MoC (P-6m2, #187), silver diffusing by the vacancy mechanism, substituting for Mo, as a complex with a vacant Mo site by RPBE on r2SCAN geometries (remark: not checked against measurements) → vacancy–solute binding energy, positive for attraction 0.98 eV